Simulation summary

baddeleyite-type hafnium(IV) oxide, Cu interstitial neighboring S replacing O, charge 0, spin 1/2, on the O site with 3 Hf at a mean 2.08 Å, about C1 symmetry, nucleus: Cu with 2 O at 1.98 to 2.31 Å, 1 S at 2.20 Å and 4 Hf at 2.65 to 2.84 Å, part of the defect and with the most spin by DD-PBE0 on HSE06 geometries (remark: this charge is never the stable one) → local spin population from Voronoi analysis 0.275 electrons
4H-carborundum, Si vacancy neighboring vanadium replacing Si, 4H polytype, charge -1, spin 1, on the hexagonal site of Si and the quasi-cubic site of Si, about Cs symmetry, nucleus: V with 4 C at 1.77 to 2.01 Å, part of the defect, 3.1 Å from the atom with the most spin by DD-PBE0 on HSE06 geometries → local spin population from Voronoi analysis -0.061 electrons